Compound; Space group; System; Functional; Remark; Result
Al; Fm-3m, No. 225; cleavage along a (111) plane decorated with C interstitials, 3.63 C atoms/nm² (1 per 4 primitive surface cells), charge-neutral supercell, cleaved between atomic layers 2.30 Å apart, C on the relaxed cleavage surface; DFT (r2SCAN); -; "QTAIM atomic charge q(C) -2.90 e; closest C-Al contact 1.844 Å; vertical position of C with respect to the outermost host atom (positive outward) -0.20 Å"
bare CoSi2(111), ending in a Si-Co-Si trilayer; -; "C atom (in C2H6ClSi; bonded to 3 H and Si; one of 2 alike) of reacted SiMe2Cl2 (split into C2H6ClSi (on Co) and Cl (on Co and Si)), coverage 0.91 per nm²"; r2SCAN on r2SCAN+rVV10 geometries; other products may be lower; "Bader charge on C in the ground state -0.74 e; C Bader charge (core-hole state, incl. hole charge) -1.41 e; Bader electrons gained by the adsorbate upon core-hole creation (overestimates the charge transfer) 0.50; spread of initial-state C 1s binding-energy shifts over like sites (maximum minus minimum) 0.09 eV"